| formula | symmetry | theory | mean distance from the Na site to its 6 nearest neighbours [Å] |
|---|---|---|---|
| NaCrO2 | C2/m | PBE | 2.370 |